Calculated properties

RPBE ΔSCF on r2SCAN+rVV10 geometries gives a C atom (in a molecule with no bond to the surface; bonded to 3 H and O; 7.3 Å above the adsorbate-free surface's top heavy atom) of intact adsorbed Hf(OMe)4 on Ru(0001)-(1×1)-H with H in all fcc hollows (coverage 0.99 per nm²) (remark: its lab check passed, but had no case like this; the hole is probably overscreened in this small cell; a charge-transfer final state, so the main line may lie higher) a core-level C 1s binding energy (from the Fermi level, calibrated to one measured line) of 287.31 eV. r2SCAN with semicore states predicts that a Ga atom (bonded to 4 O at 1.80 to 1.87 Å) in amorphous Ga2O3 (defect-free, quenched sample 7) (remark: such values missed their lab check; a learned potential made the glass) has a quadrupole coupling C_Q of ⁷¹Ga of 16.3 MHz. HSE06 on r2SCAN geometries predicts that an O atom (bonded to 3 In; to 4 In without the defect; 2.75 Å from the defect) at an O vacancy with one H 2.7 Å away (charge -1; as H on metal; the missing O was bonded to 1 In, 1 Ga and 1 Zn; the metals nearest to the vacant site are Ga at 1.6 Å, Zn at 1.7 Å, In at 2.3 Å, Zn at 3.2 Å and Zn at 3.7 Å) in a-In–Ga–Zn–O with cation ratio In:Ga:Zn = 5:1:6 (remark: such values missed their lab check; a learned potential made the glass; it may ionize in a larger cell; metals trap two of the electrons, and in HSE06 such forms are almost never as stable as charge +1) has a quadrupole coupling C_Q of ¹⁷O of 5.55 MHz. HSE06-D3(BJ)//r2SCAN+rVV10 gives the etch step F2(g) → F (on 1 Cu) + F (on 3 Cu), with the surface's Cu-Cu and Cu-Cu formed, and Cu-Cu and Cu-Cu parted (F2 breaking its F-F bond) on clean Cu2O(111) surface (1.24 nm² cell) (remark: not checked against measurements; a state is metallic, and so sensitive to the k-mesh; its electronic state is in doubt; the surface is metastable, as it has a lower form) a reaction energy (from the separated reactants to the product) of -4.82 eV. LAK on r2SCAN geometries gives an O atom (bonded to 4 In at 2.07 to 2.24 Å) in amorphous indium-zinc oxide (2:1 In:Zn) (defect-free, quenched sample 4) (remark: such values missed their lab check; a learned potential made the glass) a quadrupole coupling C_Q of ¹⁷O of 1.89 MHz. HSE06 on r2SCAN+rVV10 geometries predicts that wurtzite AlN with Be on 16.7% of the cation sites and Si on 16.7% of the cation sites (stress-free, one quasi-random Al32Be8Si8N48 cell) (remark: this method missed its lab check) has a calculated band gap (counting any defect levels) of 5.20 eV. LAK on r2SCAN geometries predicts that an O atom (bonded to 1 In, 2 Ga and 1 Zn; 3.31 Å from the defect) at an O vacancy (charge +2; the missing O was bonded to 2 In, 1 Ga and 1 Zn; nearest metals Zn at 2.2 Å, In at 2.3 Å, In at 2.3 Å, Ga at 2.9 Å and Ga at 3.2 Å) in amorphous In-Ga-Zn oxide (In:Ga:Zn = 1:3:2) (remark: such values missed their lab check; a learned potential made the glass) has a quadrupole coupling C_Q of ¹⁷O of 2.32 MHz. LAK on r2SCAN geometries predicts that a Ga atom (bonded to 5 O at 1.85 to 2.03 Å) in amorphous gallium-zinc oxide (2:1 Ga:Zn) (defect-free, quenched sample 3) (remark: such values missed their lab check; a learned potential made the glass) has a quadrupole coupling C_Q of ⁷¹Ga of -15.6 MHz. r²SCAN gives an O atom (bonded to 1 Ga and 3 Zn; 3.23 Å from the defect) at an O vacancy with one H 2.8 Å away (charge -1; as H on metal; the missing O was bonded to 3 Ga; the metals nearest to the vacant site are Ga at 1.5 Å, Ga at 1.6 Å, Ga at 2.5 Å, Zn at 3.3 Å and Zn at 3.7 Å) in amorphous gallium-zinc oxide (1:2 Ga:Zn) (remark: such values missed their lab check; a learned potential made the glass; metals trap two of the electrons, and in HSE06 such forms are almost never as stable as charge +1) a quadrupole coupling C_Q of ¹⁷O of -1.98 MHz and a field-gradient asymmetry η of 0.07. r2SCAN molecular dynamics predicts that the recoil ejection of O from the surface of hydroxylated (-111) surface of monoclinic HfO2, with 2.3 terminal and 2.3 bridging OH per nm² (kick along the outward normal to the O atom, which has 3 O-Hf bonds to the surface and lies 1.75 Å below the highest atom, 1.31 nm² cell at 0 K, one trajectory after a recoil of 10.97 eV) has a magnetic moment within the O's atomic spheres (at 4.77 fs) of 0.00 μB, a magnetic moment within the O's atomic spheres (at 10.07 fs) of 0.00 μB, a magnetic moment within the O's atomic spheres (at 15.37 fs) of 0.00 μB, a magnetic moment within the O's atomic spheres (at 23.38 fs) of 0.68 μB, a magnetic moment within the O's atomic spheres (at 32.38 fs) of 1.06 μB and a magnetic moment within the O's atomic spheres (at 42.88 fs) of 1.15 μB. RPBE//r2SCAN+rVV10 gives the etch reaction MgF2(s) + 2 C2H6(g) → Mg(C2H5)2(g) + 2 HF(g) of bulk MgF2 (P42/mnm) (remark: only r2SCAN+rVV10 has a lab check's verdict) an overall reaction energy per atom removed of 7.42 eV. r²SCAN predicts that diffusion of interstitial Ag in rutile GeO2 (path: the lowest for long-range travel along one line, charge +1) (remark: a rival form or path lies close; not checked against measurements) has a lowest principal value of the saddle's elastic dipole less the ground state's orientation average (positive if it expands the crystal) of -4.4 eV, a middle principal value of the saddle's elastic dipole less the ground state's orientation average (positive if it expands the crystal) of 1.5 eV and a highest principal value of the saddle's elastic dipole less the ground state's orientation average (positive if it expands the crystal) of 9.9 eV. RPBE//rev-vdW-DF2 predicts that the reaction Al(C2H5)3* → Al(C2H5)2* + C2H5* on Al/Ir-terminated IrAl(110) precovered with 2.9 CH2CHCH2 per nm² (1.02 nm² cell) (remark: the barrier may be too high, as the path starts above the reactants' lowest state; the layer rearranges into a higher form than its reference, and a lower one may exist; no saddle was found on the path) has an energy of the proposed path's top relative to the gas-phase reactant of 2.47 eV. r2SCAN on r2SCAN+rVV10 geometries predicts that a substrate-free HfO2 film 6 cation layers thick, cut parallel to the (-111) plane of the monoclinic P21/c crystal (bare, doped with 1 Mg for Hf and 1 O vacancy per 44 Å² cell, dopants in the second cation layer) (remark: not checked against measurements; includes a move of the O vacancy to the surface) has a solution energy (taking up rock-salt MgO and giving off monoclinic HfO2) of 1.377 eV per Mg and a change on doping in the vacuum-level step (face near the dopants minus far face) of -0.76 eV. r2SCAN+rVV10 gives the reaction H* → H(g) (desorption of a radical) at a surface In atom on otherwise clean InAs(110) surface (a neighbouring As bears nothing, 1.57 nm² cell) a length of the In-H bond before it breaks of 1.73 Å. ωB97X-D3(BJ) predicts that the transition state of the gas-phase protolysis MoO2F2 + HN(CH3)2 → MoO2(N(CH3)2)F + HF (singlet path) has a Mo-F distance (breaking bond) of 2.46 Å, a Mo-F Mayer bond order (breaking bond) of 0.27, a H-N distance (breaking bond) of 1.46 Å, a H-N Mayer bond order (breaking bond) of 0.23, a Mo-N distance (forming bond) of 2.02 Å and a Mo-N Mayer bond order (forming bond) of 0.81. HSE06-D3(BJ)//r2SCAN+rVV10 gives the reaction O-W(NtBu)2(NMe2)* + OH → O-W(NtBu)2(OH)* + NMe2 (ligand's substitution by a radical; following O-H* + W(NtBu)2(NMe2)2 → O-W(NtBu)2(NMe2)* + HNMe2; the grafted W is bonded to one O of the surface) on α-cristobalite SiO2(101) with 4.9 single silanols per nm² (1.63 nm² cell) (remark: not checked against measurements; depends on whether the radical takes a hydrogen bond) a transition-state energy (relative to the separated reactants) of -1.24 eV and a reverse barrier (from the adsorbed products) of 0.39 eV. r2SCAN+rVV10 predicts that the band of the C-C stretch of CH bonded to two C and Ru (the lower in wavenumber of 2 such; one mode per cell) at the reacting site after the step RuCp2 → Ru(C5H5)* + C5H5* on bare Ir(111) (1.0 nm² cell) (remark: not checked against measurements; the product may have lower forms) has an infrared intensity (per cell, field normal to the surface) of 5.1 km/mol. r²SCAN predicts that an O atom (bonded to 2 In, 1 Ga and 1 Zn; 3.88 Å from the defect) at interstitial H (charge -1; as H on metal; nearest metals Zn at 1.7 Å, Zn at 1.8 Å, Ga at 3.1 Å, Zn at 3.1 Å and Ga at 3.2 Å) in a-In–Ga–Zn–O with cation ratio In:Ga:Zn = 3:2:1 (remark: not checked against measurements; a learned potential made the glass; usually not the lowest form at this charge; without the cell's charged background, about 0.2 eV higher per unit of positive charge; with the core hole its sign may differ) has an initial-state O 1s binding-energy shift (relative to its element's mean in the defect-free film) of 0.60 eV and an initial-state O 1s binding-energy shift (relative to the same atom without the defect) of 0.06 eV. r²SCAN gives Rh (fcc) sigma-9 (114)[1-10] symmetric tilt boundary containing Mg (one solute atom per 1.23 nm²) (remark: this method missed its lab check) a segregation energy from a substitutional site in bulk Rh (negative if bound) (most stable site) of -0.66 eV. r²SCAN gives a Ga atom (neighbours O at 1.84, 1.88, 1.93, 1.94 and 2.17 Å; nearest metal Zn at 2.90 Å; 2.62 Å from the defect) at interstitial H (charge +1; as a hydroxyl; nearest metals Zn at 2.5 Å, Ga at 2.5 Å, Ga at 2.6 Å, Zn at 2.6 Å and Ga at 2.7 Å) in a-In–Ga–Zn–O with cation ratio In:Ga:Zn = 1:4:1 (remark: such values missed their lab check; a learned potential made the glass; the sign means little, as η is near 1) a quadrupole coupling C_Q of ⁷¹Ga of 14.3 MHz and a field-gradient asymmetry η of 0.97. HSE06 ΔSCF on r2SCAN+rVV10 geometries predicts that a Sn atom (bonded to 2 Cl, and to O of the surface) of intact adsorbed SnCl2 on hydroxylated α-Al2O3(0001) (15.3 bridging OH/nm²) (coverage 0.73 per nm²) (remark: its lab check passed, but had no case like this; its calibration, in a metal, may not carry over) has a core-level Sn 3d5/2 binding energy (from the vacuum level of the adsorbate-free surface, calibrated to one measured line) of 490.99 eV. PBEsol on HSE06 geometries gives B_Si-P_Si in zircon-type HfSiO4 (charge -1, spin 1/2, about C1 symmetry, nucleus: O with 1 P at 1.68 Å and 2 Hf at 2.11 to 2.14 Å, 1.68 Å from the atom with the most spin) (remark: this charge is never the stable one) an isotropic ¹⁷O hyperfine coupling a of -136 MHz, an axial ¹⁷O hyperfine coupling b (A∥ = a + 2b) of -24.0 MHz, a quadrupole coupling eQVzz/h of ¹⁷O of -4.07 MHz and a net spin on the atom (in its Voronoi cell) of 0.159 electrons. PBEsol on HSE06 geometries predicts that S_O in monoclinic ZrO2 (P2_1/c) (charge +1, spin 1/2, on the O site with 3 Zr at a mean 2.09 Å, about C1 symmetry, nucleus: O with 3 Zr at 2.07 to 2.25 Å and 1 S at 2.34 Å, 2.34 Å from the atom with the most spin) (remark: this charge is never the stable one) has an isotropic ¹⁷O hyperfine coupling a of -36.3 MHz, an axial ¹⁷O hyperfine coupling b (A∥ = a + 2b) of -40.1 MHz, a quadrupole coupling eQVzz/h of ¹⁷O of -2.98 MHz and a net spin on the atom (in its Voronoi cell) of 0.255 electrons.